First-principles data

According to HSE06-D3(BJ)//r2SCAN+rVV10, the reaction Hf* + 4 F* + 4 HCl(g) → Hf vacancy + HfCl4(g) + 4 HF(g) at a top Hf atom (originally bonded to 6 F) on HfF4(100) (1.52 nm² cell) (remark: r2SCAN+rVV10 missed its lab check on which materials etch) has an overall reaction energy, normalized per atom removed of 3.72 eV.

According to RPBE//r2SCAN+rVV10, the etch reaction 1/2 Ga2O3(s) + 3 HCOOH(g) → Ga(HCOO)3(g) + 1.5 H2O(g) of bulk Ga2O3 in C2/m (remark: only r2SCAN+rVV10 has a lab check's verdict) has an overall reaction energy, normalized per atom removed of -0.04 eV.

At the HSE06-D3(BJ)//r2SCAN+rVV10 level, the etch reaction ZnCl2(s) + HNMe2(g) → ZnCl(NMe2)(g) + HCl(g) of bulk ZnCl2 in Pna21 (remark: only r2SCAN+rVV10 has a lab check's verdict) shows an overall reaction energy, normalized per atom removed of 2.92 eV.

At the RPBE//r2SCAN+rVV10 level, the reaction Hf* + 4 F* + 3 SiCl4(g) → Hf vacancy + HfFCl3(g) + 3 SiFCl3(g) at a top Hf atom (originally bonded to 6 F) on amorphous-state HfF4 (in-plane supercell area: 1.39 nm2) (remark: r2SCAN+rVV10 missed its lab check on which materials etch; one site of one small amorphous model) shows an overall reaction energy, normalized per atom removed of -0.01 eV.

According to r2SCAN+rVV10, the reaction Al* + 3 F* + HCOOH(g) → Al vacancy + AlF2(HCOO)(g) + HF(g) at a top Al atom (originally bonded to 5 F) on α-AlF3(01-12), five-coordinated site (in-plane supercell area: 1.92 nm2) (remark: this method missed its lab check on which materials etch) has an overall reaction energy, normalized per atom removed of 5.34 eV.

At the r2SCAN+rVV10 level, the reaction Ti* + 4 F* + 3 Hhfac(g) → Ti vacancy + TiF(hfac)3(g) + 3 HF(g) at a top Ti atom (originally bonded to 4 O and 2 F) on anatase TiO2(101) after fluorination to 10.3 F nm⁻² (in-plane supercell area: 1.16 nm2) (remark: this method missed its lab check on which materials etch; the last uptake includes an O atom's return to its site) shows an overall reaction energy, normalized per atom removed of 3.99 eV.

At the HSE06-D3(BJ)//r2SCAN+rVV10 level, the etch reaction MgCl2(s) + 2 C2H6(g) → Mg(C2H5)2(g) + 2 HCl(g) of bulk MgCl2 in R-3m (remark: only r2SCAN+rVV10 has a lab check's verdict) shows an overall reaction energy, normalized per atom removed of 7.66 eV.

According to rev-vdW-DF2//r2SCAN+rVV10, the reaction Sc* + 3 F* + 3 HI(g) → Sc vacancy + ScI3(g) + 3 HF(g) at a top Sc atom (originally bonded to 5 F) on five-coordinate site of ScF3(100) (in-plane supercell area: 1.62 nm2) (remark: r2SCAN+rVV10 missed its lab check on which materials etch; the vacancy's form may be peculiar to r2SCAN+rVV10) has an overall reaction energy, normalized per atom removed of 5.87 eV.

According to RPBE//r2SCAN+rVV10, the reaction Al* + 3 F* + 3 Hacac(g) → Al vacancy + Al(acac)3(g) + 3 HF(g) at a top Al atom (originally bonded to 2 O and 2 F) on amorphous Al2O3 with 7.2 F per nm² (1.11 nm² cell) (remark: r2SCAN+rVV10 missed its lab check on which materials etch; one patch of a glass that a learned potential made; the surface is metastable, as it has a lower form) has an overall reaction energy, normalized per atom removed of 1.55 eV.

At the rev-vdW-DF2//r2SCAN+rVV10 level, the etch reaction InF3(s) + 3 Hhfac(g) → In(hfac)3(g) + 3 HF(g) of solid InF3 in R-3c (remark: only r2SCAN+rVV10 has a lab check's verdict) shows an overall reaction energy, normalized per atom removed of 1.35 eV.

According to r2SCAN+rVV10, the reaction Zr* + 4 F* + 4 Hacac(g) → Zr vacancy + Zr(acac)4(g) + 4 HF(g) at a top Zr atom (originally bonded to already come out onto the surface, 6.4 Å from its site, and has 6 F) on fluorinated m-ZrO2(-111), F areal density 18.0 × 10¹⁴ cm⁻² (after surface restructuring, in a cell of 1.33 nm²) (remark: this method missed its lab check on which materials etch; the surface has many rebuilt forms, and lower ones may exist; the surface is metastable, as it has a lower form) has an overall reaction energy, normalized per atom removed of 2.60 eV.

At the ωB97M-V//r2SCAN+rVV10 level, the reaction Zr* + 4 F* + 3 iPrOH(g) → Zr vacancy + ZrF(OiPr)3(g) + 3 HF(g) at a top Zr atom (originally bonded to 6 F) on (100) surface of β-ZrF4 (in-plane supercell area: 1.54 nm2) (remark: r2SCAN+rVV10 missed its lab check on which materials etch) shows an overall reaction energy, normalized per atom removed of 4.66 eV.

At the RPBE//r2SCAN+rVV10 level, the etch reaction GaF3(s) + 3 Hhfac(g) → Ga(hfac)3(g) + 3 HF(g) of solid GaF3 in R-3c (remark: only r2SCAN+rVV10 has a lab check's verdict) shows an overall reaction energy, normalized per atom removed of 0.77 eV.

At the ωB97M-V//r2SCAN+rVV10 level, the etch reaction NiCl2(s) + 2 HBr(g) → NiBr2(g) + 2 HCl(g) of solid NiCl2 in R-3m (remark: only r2SCAN+rVV10 has a lab check's verdict) shows an overall reaction energy, normalized per atom removed of 2.34 eV.

At the rev-vdW-DF2//r2SCAN+rVV10 level, the etch reaction NiF2(s) + Hhfac(g) → NiF(hfac)(g) + HF(g) of bulk NiF2 in P42/mnm (remark: only r2SCAN+rVV10 has a lab check's verdict) shows an overall reaction energy, normalized per atom removed of 1.83 eV.

At the RPBE//r2SCAN+rVV10 level, the reaction Hf* + 4 F* + SiH4(g) → Hf vacancy + HfHF3(g) + SiH3F(g) at a top Hf atom (originally bonded to already come out onto the surface, 6.3 Å from its site, and has 6 F) on fluorinated monoclinic HfO2(-111), with 18.3 F per nm² (in a rebuilt form of the surface, 1.31 nm² cell) (remark: r2SCAN+rVV10 missed its lab check on which materials etch; the surface has many rebuilt forms, and lower ones may exist; the surface is metastable, as it has a lower form) shows an overall reaction energy, normalized per atom removed of 2.05 eV.